First-principles data

AuNi2Sn4 [R-3m] by PBEsol + Boltzmann transport (remark: the same calculation in r2SCAN missed its lab check) -> phonon-limited electron mean free path at 295 K along the a axis, calculated as ρλ divided by the phonon-limited resistivity 12.0 nm, electron mean free path λ along c at 295 K, from the ρλ product and the phonon-limited resistivity 11.3 nm, λe along a (current-weighted, T = 295 K) 13.2 nm, current-weighted electron mean free path along the c axis at 295 K 13.0 nm